Task: estimate the detailed balance with unit sticking on optB88-vdW//rev-vdW-DF2 result for Ni(CH2CHCH2)Cp adsorbed on Al-terminated NiAl(100) (remark: the same calculation in rev-vdW-DF2 missed its lab check on binding energies).
Answer: log10 of the desorption rate constant in s⁻¹ (200 °C) -22.4, log10 of the desorption rate constant in s⁻¹ (300 °C) -15.2 and log10 of the desorption rate constant in s⁻¹ (400 °C) -10.2

Task: estimate the detailed balance with unit sticking on optB88-vdW//rev-vdW-DF2 result for Al(CH2CHCH2)(C2H5)2 adsorbed on Al-terminated Ni2Al3(10-11) (remark: the same calculation in rev-vdW-DF2 missed its lab check on binding energies).
Answer: log10 of the desorption rate constant in s⁻¹ (200 °C) -6.3, log10 of the desorption rate constant in s⁻¹ (300 °C) -1.9 and log10 of the desorption rate constant in s⁻¹ (400 °C) 1.2

Task: estimate the r2SCAN+rVV10 on rescaled rev-vdW-DF2 geometries result for Nb-substituted C54-TiSi₂(131) (one Ti site, 4.6 Å below the Si/Ti-terminated surface) (axes a < b < c) (remark: the same calculation in rev-vdW-DF2 missed its lab check on pure metals).
Answer: substitution energy (Nb taken from solid Nb, Ti returned to solid Ti) -0.04 eV

Q: What does BEEF-vdW on rev-vdW-DF2 geometries give for an ordered monolayer of the amine C10H6F17N (R-NH2 → RNH2*, R = 1H,1H,2H,2H-perfluorodecyl) on adsorbate-free Ru(0001) surface (2.65 molecules per nm², 1 per cell) (remark: this kind of calculation missed its lab check; such changes were mostly too negative)?
A: The change in work function on coating is -1.19 eV.

Q: What does r2SCAN give for a Zn atom (with a share of the trapped electrons; neighbours O at 1.96, 1.99 and 2.08 Å; nearest metal Zn at 2.44 Å; 1.65 Å from the defect) at an O vacancy (charge 0; the missing O was bonded to 3 Zn; nearest metals Zn at 1.5 Å, Zn at 1.7 Å, Zn at 1.7 Å, Zn at 2.9 Å and Zn at 3.2 Å) in amorphous In-Zn mixed oxide with a molar In-to-Zn ratio of 1:2 (remark: not checked against measurements; a learned potential made the glass; with the core hole its sign may differ)?
A: The initial-state Zn 1s binding-energy shift (relative to its element's mean in the defect-free film) is 0.80 eV and the initial-state Zn 1s binding-energy shift (relative to the same atom without the defect) is 0.88 eV.

Task: estimate the TASK result for C_O-F complex near the a-SiO₂/a-InGaZnO₄ interface (1.7 Å into the amorphous InGaZnO4 from interface 1) (remark: one site in one model; shallow levels aren't counted; the passivant doesn't stay bonded at the defect; includes a wider rearrangement of the stack).
Answer: stable charge with the Fermi level at the VBM of amorphous InGaZnO4 5 e and stable charge with the Fermi level at the CBM of amorphous InGaZnO4 -1 e

Q: What does harmonic transition-state theory on rev-vdW-DF2 give for NH₃* → NH₂* + H* on Rh(111) precovered with 11.9 F/nm² (1.01 nm² cell) (remark: this method missed its lab check on clean surfaces' barriers)?
A: The log10 of the forward rate constant in s⁻¹ (200 °C) is -13.4, the log10 of the forward rate constant in s⁻¹ (300 °C) is -8.8 and the log10 of the forward rate constant in s⁻¹ (400 °C) is -5.6.

Task: estimate the PBEsol result for the band of the C-C stretch of CH bonded to two C and Hf (2 modes per cell) at the reacting site after the step O-H* + (O)2Hf(C5H5)(NMe2)* → (O)3Hf(C5H5)* + HNMe2 (earlier: HfCp(NMe2)3 binds at O-H and loses NMe2 as HNMe2, then the grafted group loses NMe2 as HNMe2 to another O-H) on amorphous SiO2 with 4.1 OH per nm² (1.5 nm² cell) (remark: such values missed their lab check in r2SCAN+rVV10; one small patch, and a learned potential made the glass; the product may have lower forms).
Answer: harmonic wavenumber (intensity-weighted mean) 1373 cm-1

Task: estimate the rev-vdW-DF2 result for the reaction tmm* → CH2C(CH)CH2* + H* on Al/Ru-terminated RuAl(110) (tmm: trimethylenemethane) (remark: this method missed its lab check).
Answer: activation barrier from the adsorbed reactant 0.51 eV

Task: estimate the HSE06-D3(BJ)//r2SCAN+rVV10 result for the etch step CH2F2(g) → CH2F (on 1 O and 1 Sn) + F (on 1 Sn) (CH2F2 breaking its C-F bond) on bare rutile SnO2(110) (1.29 nm² cell) (remark: sensitive to the slab's thickness).
Answer: calculated gap of the thin slab with its surface states (before the step) 2.39 eV, highest occupied level of the slab (before the step, relative to vacuum) -8.66 eV, lowest unoccupied level of the slab (before the step, relative to vacuum) -6.28 eV, calculated gap of the thin slab with its surface states (at the transition state) 2.44 eV and calculated gap of the thin slab with its surface states (with the products adsorbed) 2.44 eV

Q: What does harmonic transition-state theory on rev-vdW-DF2 give for the reaction cyclo[CCCHCHCH]* → CCHCHCHC* on Mo(110) precovered with 10.7 O per nm² (1.12 nm² cell) (remark: this method missed its lab check on clean surfaces' barriers; the layer has a lower arrangement that the search missed)?
A: The log10 of the forward rate constant in s⁻¹ (200 °C) is 5.8, the log10 of the forward rate constant in s⁻¹ (300 °C) is 7.1 and the log10 of the forward rate constant in s⁻¹ (400 °C) is 8.0.

Q: What does HSE06 give for a Ru-for-Ti substitution in tetragonal strontium titanate [I4/mcm, No. 140] (charge +2, spin 1, about C1 symmetry, nucleus: Ru with 6 O at 1.86 to 1.97 Å, part of the defect and with the most spin) (remark: transition-metal guests' couplings missed their lab check; some of the distortion may be the host's own; the orbital term is left out, and may be large)?
A: The isotropic ¹⁰¹Ru hyperfine coupling a is 68.0 MHz and the axial ¹⁰¹Ru hyperfine coupling b (A∥ = a + 2b) is -15.4 MHz.

Task: estimate the DD-r2SCAN result for a Mn-for-Si substitution in sinoite (disilicon dinitride oxide) (net spin 3 μB at charge 0 and 4 μB at charge -1) (remark: such barriers missed their lab check, and real ones can be far lower).
Answer: classical capture barrier from the configuration-coordinate curves (hole capture at charge -1) 1.04 eV and Marcus capture barrier (hole capture at charge -1) 0.61 eV

Q: What does r2SCAN+rVV10 give for Ca and Ti co-doped wurtzite Al₀.₆₇Sc₀.₃₃N (2.08% and 2.08% of cation sites, respectively) (stress-free, one quasi-random Al30Sc16TiCaN48 cell, uniform polarization reversal through the layered hexagonal structure)?
A: The volume per cation site (at the transition state) is 22.35 Å³, the c/a ratio (at the transition state) is 1.298 and the calculated band gap (at the transition state) is 2.0 eV.

Q: What does PBEsol on r2SCAN geometries give for Fe diffusing by the vacancy mechanism in zirconium carbide [Fm3̄m, No. 225] (on Zr's site, paired with a vacancy of Zr) (remark: not checked against measurements; a lower path may be missing; activation energies built on it missed their lab check)?
A: The migration barrier (in all three dimensions) is 4.47 eV and the top of the highest hop in which the guest moves (above the lowest guest-vacancy pair) is 4.47 eV.

Task: estimate the HSE06 result for B on Ga's site in wurtzite GaN [P63mc].
Answer: zero phonon line (electron capture at charge +1) 3.05 eV, relaxation energy (electron capture at charge +1) 1.24 eV, mean phonon energy (electron capture at charge +1) 44 meV, lower bound on the Huang Rhys factor (electron capture at charge +1) 28.3, classical barrier to nonradiative capture (electron capture at charge +1) 0.66 eV and emission peak if radiative (electron capture at charge +1) 1.81 eV

Task: estimate the RPBE//rev-vdW-DF2 result for O₂ on EtCp-precovered Ir(211) (1.6 EtCp/nm²) (1.82 nm² cell) (remark: the same calculation in rev-vdW-DF2 missed its lab check on clean surfaces; an adsorbed state may be short-lived; only a state on top of the layer, and a chemisorbed one may have been missed; it may split as it lands).
Answer: adsorption energy (negative if bound) -0.02 eV

Q: What does r2SCAN+rVV10 give for one F atom on free-standing monolayer h-BN, 21.8° tilt grain boundary (pentagons and heptagons, B–B bonds) (the relaxed defect's two sides differ, and one is called the upper, at the transition state for passing through) (remark: bonds of the sheet break open)?
A: The harmonic wavenumber of the guest with the sheet held still (highest mode) is 889 cm-1, the harmonic wavenumber of the guest with the sheet held still (2nd highest mode) is 550 cm-1 and the harmonic wavenumber of the guest with the sheet held still (3rd highest mode, negative if imaginary) is -193 cm-1.

Task: estimate the G0W0@ωB97X-D3(BJ)//ωB97X-D3(BJ) result for gaseous BMe3(SMe2) (name: (dimethyl sulfide)trimethylboron) (remark: not checked against measurements).
Answer: binding energy of occupied level 13 (counted from the highest, with levels of like energy grouped) 20.5 eV, binding energy of occupied level 14 (counted from the highest, with levels of like energy grouped) 21.1 eV, binding energy of occupied level 15 (counted from the highest, with levels of like energy grouped) 22.4 eV, binding energy of occupied level 16 (counted from the highest, with levels of like energy grouped) 23.6 eV and binding energy of occupied level 17 (counted from the highest, with levels of like energy grouped) 26.0 eV

Task: estimate the G0W0@ωB97X-D3(BJ)//ωB97X-D3(BJ) result for gaseous Hf(SiCl3)Cl3 (name: trichloro(trichlorosilyl)hafnium) (remark: not checked against measurements).
Answer: binding energy of occupied level 1 (counted from the highest, with levels of like energy grouped) 10.0 eV, binding energy of occupied level 2 (counted from the highest, with levels of like energy grouped) 11.7 eV, binding energy of occupied level 3 (counted from the highest, with levels of like energy grouped) 12.1 eV, binding energy of occupied level 4 (counted from the highest, with levels of like energy grouped) 12.4 eV, binding energy of occupied level 5 (counted from the highest, with levels of like energy grouped) 12.8 eV and binding energy of occupied level 6 (counted from the highest, with levels of like energy grouped) 13.2 eV

Task: estimate the ωB97M-V//r2SCAN+rVV10 result for Zr(NEtMe)4 adsorbed on a free monolayer of WS2 (coverage 0.72 per nm², intact) (remark: not checked against measurements).
Answer: adsorption energy (negative if bound) -1.04 eV

Task: estimate the r2SCAN result for an ordered alloy formed by replacing 1 out of every 8 Ga atoms with Be in gallium arsenide [F4̄3m, No. 216] (neutral Ga7BeAs8 cell of symmetry F-43m) (remark: good to about 1 Å³).
Answer: volume change per Be atom (from the pure host) -12.6 Å³

Q: What does r2SCAN give for an ordered alloy formed by replacing 1 out of every 8 In atoms with Si in indium phosphide [F4̄3m, No. 216] (neutral In7SiP8 cell of symmetry F-43m, in shear on (111) along [11-2], other stresses relaxed)?
A: The distance between the In-P neighbours that the load stretches most (at 17.5% shear strain) is 2.618 Å, the distance between the In-P neighbours that the load stretches most (at 21% shear strain) is 2.633 Å, the distance between the In-P neighbours that the load stretches most (at 24.5% shear strain) is 2.653 Å, the distance between the In-P neighbours that the load stretches most (at 28% shear strain) is 2.676 Å, the distance between the In-P neighbours that the load stretches most (at 31.5% shear strain) is 2.705 Å and the distance between the In-P neighbours that the load stretches most (at 35% shear strain) is 2.741 Å.

Q: What does DD-r2SCAN give for a Sn-for-Zn substitution in zinc telluride (net spin 0 μB at charge +2 and 1 μB at charge +1) (remark: such values missed their lab check)?
A: The relaxation energy (charge +2, from the geometry of charge +1) is 0.32 eV, the Huang Rhys factor (charge +2, from the geometry of charge +1) is 20, the effective phonon energy (charge +2, along the +2/+1 configuration coordinate) is 15 meV, the relaxation energy (charge +1, from the geometry of charge +2) is 0.35 eV, the Huang Rhys factor (charge +1, from the geometry of charge +2) is 22 and the effective phonon energy (charge +1, along the +2/+1 configuration coordinate) is 15 meV.

Q: What does r2SCAN with a full core hole give for an O atom (neighbours Ga at 1.84 Å (which has 5 O), Ga at 1.87 Å (4 O), Zn at 2.33 Å (6 O)) in amorphous In-Ga-Zn oxide (In:Ga:Zn = 1:2:1) (defect-free, quenched sample 7, 1 eV broadening, energy scale calibrated to ZnO's measured peak) (remark: such values missed their lab check; a learned potential made the glass)?
A: The onset of the O K-edge absorption (where the cross-section reaches 0.25 Mb) is 531.87 eV, the centroid of the O K-edge absorption (over 528 to 548 eV) is 538.36 eV, the peak energy of the O K-edge absorption (1st of 3 peaks) is 534.1 eV, the peak energy of the O K-edge absorption (2nd of 3 peaks) is 536.9 eV and the peak energy of the O K-edge absorption (3rd of 3 peaks) is 544.3 eV.

Q: What does RPBE//rev-vdW-DF2 give for SiHCl2 adsorbed on Si-terminated TaSi2(10-12) precovered with 3.9 N(CH3)2 per nm² (1.53 nm² cell) (remark: the same calculation in rev-vdW-DF2 missed its lab check on clean surfaces; the layer rearranges into a higher form than its reference, and a lower one may exist; an adsorbed state may be short-lived)?
A: The change in adsorption energy from the clean surface (positive if weaker) is 1.49 eV.

Task: estimate the DD-PBE0 result for O interstitial in low-density amorphous InGaZnO₄ (5.53 g/cm³) (at a site where it rests at charge 0 as a peroxide ion, with O bonded to Ga at 1.87 Å, Zn at 1.95 Å, and O bonded to Zn at 1.96 Å, Zn at 2.19 Å, Fermi level at the conduction band minimum, against ½O2) (remark: a learned potential made the glass; not checked against measurements, and a related check on crystals missed; one site in one model).
Answer: formation energy (charge -2) -2.93 eV

Task: estimate the PBEsol result for wurtzite GaN with Ca on 8.33% of the cation sites and Ti on 8.33% of the cation sites ((0001) film at 0% biaxial strain, one quasi-random Ga40Ca4Ti4N48 cell, single domain) (remark: not checked against measurements).
Answer: elastic constant C11 288 GPa, elastic constant C12 127 GPa, elastic constant C13 102 GPa, elastic constant C33 288 GPa and elastic constant C44 76 GPa

Task: estimate the r2SCAN with HSE06 band edges + a polaron self-interaction correction result for a Sc-for-B substitution in c-boron nitride (remark: less sure for a partly filled d or f shell; the host's gap may be too narrow).
Answer: transition level above valence band (+1/0) 0.17 eV and transition level below conduction band (+1/0) 5.62 eV

Task: estimate the r2SCAN+rVV10 result for a single Hf adatom at an A step (with a square microfacet) of Pt(111) (remark: this method missed its lab check on barriers; the adatom is metastable, as it's lower once it enters or rearranges the surface; the slab's magnetism may be an artefact).
Answer: hopping barrier on the upper terrace 0.144 eV, hopping barrier along the step's foot 0.776 eV, barrier for descending the step by a hop, from its upper edge 1.131 eV, Ehrlich-Schwoebel barrier by a hop (descent saddle less terrace saddle) 1.033 eV, barrier for descending the step by exchange, from its upper edge 0.032 eV and Ehrlich-Schwoebel barrier by exchange (descent saddle less terrace saddle) -0.066 eV

Task: estimate the r2SCAN result for a pair made of a H interstitial defect and a substitutional Al dopant in carbon [Fd3̄m, No. 227] (net spin 0 μB at charge 0 and 1 μB at charge -1) (remark: the pair isn't bound at some charges; from an extrapolated curve; such values missed their lab check).
Answer: relaxation energy (charge -1, from the geometry of charge 0) 2.46 eV

Task: estimate the HSE06 result for a pair made of a Mg-for-Al substitution and a Ge-for-Al substitution in aluminum nitride (charge +1, spin 1/2, about Cs symmetry, nucleus: N with 4 Al at 1.88 to 1.90 Å, 2.9 Å from the atom with the most spin).
Answer: net p spin on the atom (in its PAW sphere) 0.044 electrons